Simulation summary

With DFT (PBEsol), we obtain for orthorhombic LiNi₂As₂ in No. 69 a length of lattice vector a of 5.511 Å, a cell parameter along the b axis of 5.500 Å, a unit cell dimension c of 9.871 Å, a volumetric mass density of 6.087 g/cm3, a mean nearest-neighbour distance of 2.447 Å and a mean nearest-neighbour (NN) distance of arsenic for a coordination number of 5 of 2.337 Å.

With HSE06 hybrid DFT, we obtain for hexagonal Ti₆AuTe₂ in No. 189 a mean atomic volume of 18.1 Å³ per atom.

Calculations on rhombohedral CsKS in No. 166 with PET-OMAD-S (machine-learned potential) yield a mean atomic volume of 37.9 Å³ per atom.

Calculations on Al3BP2As2 in Pmm2 with DFT-LDA yield an average electron effective mass of 0.36 m_e.

Calculations on MgCdSe2 in P4/mmm with DFT (PBEsol) yield a softest optical mode frequency at q = 0 (negative if unstable) of 49.20 1/cm.

With DFT (PBEsol), we obtain for monoclinic Ca₂Hf₃O₈ in No. 12 a softest optical mode frequency at q = 0 (negative if unstable) of 86.18 1/cm, an average high-frequency dielectric constant of 3.903 and an orientationally averaged refractive index in the long-wavelength limit of 1.976.

Calculations on tetragonal Sr₂CaRuS₆ in No. 87 with SevenNet-0 (machine-learned potential) yield a softest optical mode frequency at q = 0 (negative if unstable) of -42.23 1/cm.

With r2SCAN+SOC, we obtain for MgAu2Al in Cm a near-Fermi-level density of states (DOS, window half-width ≈ 0.2 eV) of 0.219 states/eV per atom and an average Fermi velocity of 10.72 10⁵ m/s.